trisilylamine adsorbed on bare Cu(100) (coverage 0.99 per nm², intact) was studied in r²SCAN+rVV10 (remark: at best metastable, as a reacted form is lower in r2SCAN+rVV10), where its shortest interfacial Si-Cu bond, adsorbate Si to substrate Cu equals 2.35 Å, its shortest interfacial H-Cu bond, adsorbate H to substrate Cu equals 1.60 Å and its maximum change in Si–H bond length upon adsorption equals 0.212 Å.
Within optB86b-vdW on r²SCAN geometries, Cr dissolved in hafnium carbide (HfC) in Fm3̄m (element-rich limits at μi = μi(pure element) or where a vacancy formation energy reaches zero, other compounds neglected) (remark: the same calculation in r2SCAN missed its lab check; this route is in doubt) is found to have an equilibrium activation energy Q for diffusion via Hf vacancies in the Hf-rich limit, measured from its lowest-energy site of 12.12 eV and an activation energy for Hf-vacancy-mediated diffusion at equilibrium under C-rich conditions, referenced to the most stable site of 10.70 eV.
TiI adsorbed on Al-terminated Al₃Ti(110) precovered with 10.7 C per nm² (in-plane cell area 1.4 nm²) was studied in rev-vdW-DF2 (remark: the surface itself rearranges; the layer has a lower arrangement that the search missed; may include a further rebuilding of the surface), where its ΔΦ (after minus before adsorption) equals -0.05 eV and its top harmonic vibrational frequency of the adsorbed species equals 308 cm^-1.
Zn-site Co in Zn₄SeS₃ in P4̄3m (alloy with ordered site occupancies) was studied in r²SCAN with HSE06 band edges (remark: this method missed its lab check on levels), where its zero-phonon line for hole capture in charge state -1 equals 2.53 eV, its reorganization energy for hole capture by the q = -1 defect equals 0.27 eV, its average phonon energy for hole capture in charge state -1 equals 26 meV, its S (Huang–Rhys, lower bound) for h⁺ capture at q = -1 equals 10.3, its classical activation barrier to radiationless hole capture at a centre of charge -1 equals 4.83 eV and its full width at half maximum of the emission band at room temperature for hole capture at charge -1 equals 0.29 eV.
The Ru interstitial in hafnon (hafnium silicate) (in the energetically most favorable arrangement on its migration route) was studied in r2SCAN meta-GGA (remark: the supercell may bias an open shell's anisotropy; not checked against measurements), where its lowest diagonal component of the elastic dipole tensor in its principal axes, for charge state +2 and a Fermi level at the valence band edge (positive if it swells the crystal) equals 9.0 eV, its intermediate principal component of the defect elastic dipole in charge state +2, Fermi energy at the valence-band maximum, positive for a defect that expands the host equals 10.7 eV and its highest elastic dipole principal value for the defect with charge +2, Fermi level at the top of the valence band (expansion positive) equals 21.5 eV.
Within HSE06 hybrid DFT, interstitial oxygen near the interface between HfO₂ and Ge(001) (5.9 Å into the amorphous HfO2 from interface 1, the upper (001) face of Ge against HfO2, bonded to 3 Hf + 1 O at charge 0, bonded to 3 Hf at charge -2) (remark: one site in one model; this method missed its lab check) is found to have a Fermi-contact term A_iso for O-17, atom of highest spin density, q = -1 of -44.5 MHz.
Within TASK, an O vacancy with added N near the interface of amorphous Al2O3 on amorphous InGaZnO4 (2.4 Å into the amorphous InGaZnO4 from interface 1) (remark: one site in one model; includes a wider rearrangement of the stack; the same calculation in HSE06 missed its lab check) is found to have a defect level (+5/-1) above EV of a-InGaZnO₄ of 1.13 eV.
Within HSE06 hybrid DFT, interstitial H near the interface of amorphous Al2O3 on ZnO(11-20) (1.8 Å into the amorphous Al2O3 from interface 1, bonded to 1 O at charge +1, bonded to 1 Al at charge -1, Fermi level at the VBM of ZnO, against H2 molecules) (remark: one site in one model; not checked against measurements) is found to have an E^f (q = 0) of 2.43 eV and an E^f (q = -1) of 4.13 eV.
Ti-site Er in rhombohedral BTO in R3m was studied in HSE06 hybrid DFT (remark: not checked against measurements), where its upper limit of the stable charge-state range equals 1 e and its minimum stable charge state equals -1 e.
Within PBEsol ΔSCF on r²SCAN geometries, C on Al's site next to Hf on Al's site in α-Al2O3 in R-3c (charge +2, atom: O with 1 C at 1.30 Å and 1 Al at 2.01 Å, 1.3 Å from the defect) (remark: such values missed their lab check) is found to have a binding-energy shift of the O 1s photoemission peak from its position in the defect-free material of 3.00 eV.
Within PBEsol on HSE06 geometries, B-site Mn in zinc-blende boron nitride (spin-2 defect with charge 0, near-D2d geometry) (remark: the ground state is unsure) is found to have a spin population summed over all B atoms of 0.26 electrons, a spin population summed over all Mn atoms of 3.25 electrons and a spin population summed over all N atoms of 0.49 electrons.
Cd dissolved in hafnium (Hf) in P6₃/mmc was studied in r2SCAN meta-GGA (remark: this method missed its lab check on differences between solutes), where its equilibrium activation enthalpy of vacancy-assisted diffusion, with its most stable site as the zero of energy equals 3.47 eV.
Rh-site Zr in rhodium silicide (RhSi) in Pnma was studied in r2SCAN meta-GGA (remark: not checked against measurements; may not be converged with the cell's size), where its solution energy of Zr relative to bulk Zr and bulk Rh equals 1.73 eV.
a single In adatom at an A step (with a square microfacet) of Pt(111) was studied in r²SCAN+rVV10 (remark: this method missed its lab check on barriers; the slab's magnetism may be an artefact), where its upper-terrace diffusion barrier (hopping) equals 0.112 eV, its hopping activation energy along the base of the step equals 0.407 eV, its downhill hopping barrier across the step, from the upper edge equals 0.188 eV, its ESB for a descending hop (descent transition state relative to terrace transition state) equals 0.122 eV, its step-descent barrier by exchange, from the upper step edge equals 0.626 eV and its Schwoebel barrier for exchange at the step edge (descent saddle less terrace saddle) equals 0.560 eV.
H2 adsorbed on Mo(321) precovered with 7.2 Cl per nm² (1.11 nm² cell) was studied in rev-vdW-DF2 (remark: this method missed its lab check on clean surfaces), where its E_ads (negative if bound) equals -0.23 eV.
Within r2SCAN meta-GGA, a Ga atom (with a share of the trapped electrons; neighbours O at 1.89, 1.90 and 1.90 Å; nearest metal Ga at 2.45 Å; 1.54 Å from the defect) at an O vacancy holding one H (charge -1; as H on metal; the missing O was bonded to 3 Ga; nearest metals Ga at 1.5 Å, Ga at 1.7 Å, Ga at 2.0 Å, Ga at 3.1 Å and Ga at 3.3 Å) in Ga₂O₃ (amorphous) (remark: a learned potential made the glass; metals trap two of the electrons) is found to have a s-electron gain inside the atomic sphere vs. the same atom with no defect of 0.11.
The Ru interstitial in GeAsSe in Pnna was studied in r²SCAN+rVV10 with HSE06 band edges (remark: a lower state may be missing), where its relaxation energy for electron capture in charge state +1 equals 0.30 eV, its mean phonon energy Eph for capture of an electron by the +1 charge state equals 16 meV, its classical barrier for electron capture by multiphonon emission at a center of charge +1 equals 1.00 eV and its emission linewidth at room temperature for electron capture by the +1 charge state equals 0.30 eV.
In-site Gd in cubic indium(III) oxide (In(C2) site, q = 0) was studied in HSE06 (partly with r²SCAN force constants) + T-matrix and Boltzmann transport (remark: the same calculation in r2SCAN missed its lab check), where its lattice thermal conductivity (LTC) with 1 × 10^17 defects/cm^3 at room temperature equals 12.8 W m⁻¹ K⁻¹, its lattice thermal conductivity at room temperature for a defect concentration of 1 × 10¹⁸ cm⁻³ equals 12.7 W m⁻¹ K⁻¹, its κ_lat(300 K) at a defect concentration of 1×10¹⁹ cm⁻³ equals 12.7 W m⁻¹ K⁻¹, its 300 K lattice thermal conductivity at a defect density of 1E20 cm-3 equals 12.2 W m⁻¹ K⁻¹ and its κ_lat(300 K) at a defect concentration of 1×10²¹ cm⁻³ equals 9.75 W m⁻¹ K⁻¹.
a stepped Ag(100) surface with a single Rh adatom at a close-packed step was studied in transition-state theory on PBEsol with r²SCAN+rVV10's prefactor (remark: the same calculation in r2SCAN+rVV10 missed its lab check on barriers; the adatom is metastable, as it's lower once it enters or rearranges the surface), where its k_edge per path for hopping along the step foot (T = 25 °C) equals 210 s⁻¹, its k_edge per path for hopping along the step foot (T = 100 °C) equals 25000 s⁻¹, its k_edge per path for hopping along the step foot (T = 250 °C) equals 5.6e+06 s⁻¹ and its k_edge per path for hopping along the step foot (T = 400 °C) equals 1.1e+08 s⁻¹.
Within HSE06 hybrid DFT, the complex formed by Hf-site Lu and O-site S in monoclinic hafnia in P2₁/c (charge 0, spin 1/2, on the O site with 3 Hf at a mean 2.08 Å, about C1 symmetry, nucleus: Hf with 6 O at 2.07 to 2.19 Å and 1 S at 2.46 Å, 2.46 Å from the atom with the most spin) (remark: this charge is never the stable one; the isotropic part lacks core polarization) is found to have a ¹⁷⁷Hf isotropic hyperfine parameter a_iso of -13.7 MHz and an axial part (A∥ − A_iso)/2 of the ¹⁷⁷Hf hyperfine tensor of -0.72 MHz.
a bilayer of GaSe-type GaInS2 (S-In-Ga-S from the bottom) on PtSe2 in AbC CbbC stacking (atomic planes listed from the bottom, A/B/C for anions, layers strained to share one in-plane unit cell) was studied in optB86b-vdW (remark: not checked against measurements; sensitive to the choice of valence shells), where its energy relative to AbC AccA stacking equals 85.36 meV per unit cell and its interlayer distance between facing atomic planes equals 3.668 Å.
the elementary step CCHCHCCCHCHC* + * → CHCHCCCHCHC* + C* on Ir(100) was studied in harmonic transition-state theory on optB88-vdW//rev-vdW-DF2 (remark: the same calculation in rev-vdW-DF2 missed its lab check on barriers), where its log₁₀ of the forward rate constant kf (s⁻¹) at 200 °C equals -1.5, its log₁₀ of the forward rate constant kf (s⁻¹) at 300 °C equals 1.2, its log₁₀ of the forward rate constant kf (s⁻¹) at 400 °C equals 3.0 and its log10(k_rev/s⁻¹) at 300 °C, per site at unit coverages equals -2.8.
Within r2SCAN meta-GGA, interstitial Cr diffusion in rhombohedral LAO in R3̄c (path: the lowest for long-range travel, charge +2) (remark: rough, as the host's stress is far from linear; a rival form or path lies close; not checked against measurements) is found to have a pressure derivative of the migration barrier, dE_m/dP of 5.1 Å^3.
The nearest metal to an H on metal at an O vacancy holding one H (charge +1) in amorphous mixed oxide of indium, gallium and zinc in the atomic proportions 1:3:6 was studied in HSE06 ΔSCF on r²SCAN geometries (remark: not checked against measurements; a learned potential made the glass; some sites include a lasting rearrangement of the glass), where its 1σ scatter in ΔEB(Ga 2p) over 13 sites where the atom is Ga equals 0.26 eV and its 1σ scatter in ΔEB(Zn 2p) over 9 sites where the atom is Zn equals 0.20 eV.
Interstitial Au diffusion in α-beryllium oxide (path: the lowest for long-range travel within one plane, charge +1) was studied in r2SCAN meta-GGA (remark: a rival form or path lies close; not checked against measurements), where its activation energy for migration under hydrostatic strain, volume change -1.5% equals 1.232 eV, its activation energy for migration under hydrostatic strain, volume change +1.5% equals 1.148 eV, its activation energy for migration under +2% biaxial strain in the (001) plane equals 1.331 eV, its lowest migration barrier over all orientations with uniaxial stress along [100] giving -1% strain equals 1.195 eV and its lowest migration barrier over all orientations with uniaxial stress along [100] giving +1% strain equals 1.230 eV.
The complex formed by a substitutional Zn impurity and the Cr interstitial in silicon (Si) (charge -1, spin 5/2, about C3v symmetry, nucleus: Cr with 1 Zn at 2.48 Å and 9 Si at 2.51 to 2.78 Å, part of the defect and with the most spin) was studied in HSE06 hybrid DFT (remark: transition-metal guests' couplings missed their lab check; the orbital term is left out, and may be large), where its ⁵³Cr isotropic hyperfine parameter a equals 16.1 MHz and its chromium-53 anisotropic hyperfine coupling T (A∥ = a_iso + 2T) equals -0.06 MHz.
The recoil ejection of In from the surface of clean InP(110) surface (primary knock-on atom In, 0.64 Å deeper than the outermost atom, 3 In–P bonds to the slab, directed along the normal toward vacuum, 1.47 nm² cell, 0 K) was studied in r²SCAN molecular dynamics (remark: not checked against measurements; from the kinematics of one elastic head-on hit from behind, so not a sputtering threshold), where its kinematic minimum of the He ion energy for producing the threshold recoil equals 50.7 eV, its kinematic minimum of the Ne ion energy for producing the threshold recoil equals 13.0 eV, its kinematic minimum of the Ar ion energy for producing the threshold recoil equals 8.63 eV, its kinematic minimum of the Kr ion energy for producing the threshold recoil equals 6.77 eV, its kinematic minimum of the Xe ion energy for producing the threshold recoil equals 6.64 eV and its electron energy at which the maximum energy transfer T_max equals the threshold recoil energy equals 273 keV.
Within r2SCAN meta-GGA, an In atom (bonded to 6 O; to 5 O without the defect; 3.38 Å from the defect) at an O vacancy (charge 0; the missing O was bonded to 1 In and 3 Zn; nearest metals Zn at 1.3 Å, Zn at 1.5 Å, Zn at 2.1 Å, In at 2.6 Å and In at 3.4 Å) in amorphous ternary oxide containing indium and zinc in a mole ratio of 1 to 5 (remark: such values missed their lab check, which had only other elements; a learned potential made the glass; includes a lasting rearrangement of the glass) is found to have a nuclear quadrupole interaction constant C_Q(¹¹⁵In) of -111 MHz and an EFG asymmetry parameter η of 0.81.
gaseous MoO2(NEtMe) (name: (ethylmethylamido)dioxomolybdenum) was studied in binary-encounter-Bethe (BEB) theory on G0W0 levels//ωB97X-D3(BJ) (remark: not checked against measurements), where its total electron-impact ionization cross section at 10 eV equals 0.135 Å², its total electron-impact ionization cross section at 12 eV equals 0.684 Å², its total electron-impact ionization cross section at 15 eV equals 2.45 Å², its total electron-impact ionization cross section at 20 eV equals 6.42 Å², its total electron-impact ionization cross section at 30 eV equals 12.3 Å² and its total electron-impact ionization cross section at 50 eV equals 17.4 Å².
FE o-phase ZrO₂ (Pca2_1) containing clusters of adjacent substitutional Al atoms (12.5% of cations) and compensating O vacancies (3.12% of O sites) (supercell of Zr₂₈Al₄O₆₂, σij = 0 for all components) was studied in r²SCAN+rVV10, where its density (ρ) equals 5.720 g/cm³ and its effective polar-mode frequency equals 272 cm^-1.
Within r2SCAN meta-GGA, an O atom (bonded to 2 In and 2 Zn; 3.90 Å from the defect) at an O vacancy holding one H (charge -1; as H on metal; the missing O was bonded to 3 In; nearest metals In at 1.9 Å, In at 2.0 Å, In at 2.7 Å, Zn at 3.0 Å and Zn at 3.1 Å) in amorphous ternary oxide containing indium and zinc in a mole ratio of 2 to 1 (remark: such values missed their lab check; a learned potential made the glass; it may ionize in a larger cell; metals trap two of the electrons, and in HSE06 such forms are almost never as stable as charge +1) is found to have a ¹⁷O quadrupolar coupling constant C_Q of 1.90 MHz and an EFG asymmetry parameter η of 0.84.
Within a mean-field microkinetic model on RPBE//rev-vdW-DF2 (worse than guessing on published processes), thermal ALD of CoSi₂ on Co/Si-terminated CoSi₂(110) using CpCo(CO)2 followed by SiH₂Cl₂ (doses: 10 Pa for 2 s then 100 Pa for 10 s, with 5 s purges) (remark: this model missed its lab check; the precursor already loosens a ligand as it lands; the model has no sink for the precursor's carbon, so any that stays limits growth; some by-products' volatility is assumed; saturation is unsure, as dense layers rebuild the surface; no growth of CoSi2, with solid C favoured; that may be false, as this functional puts deposition too far uphill) is found to have a net Co GPC at 100 °C of 0.00 atoms/nm², a net Si GPC at 100 °C of 0.00 atoms/nm², a net Co GPC at 200 °C of 0.00 atoms/nm², a net Si GPC at 200 °C of 0.00 atoms/nm², a net Co GPC at 300 °C of 0.013 atoms/nm² and a net Si GPC at 300 °C of 0.0053 atoms/nm².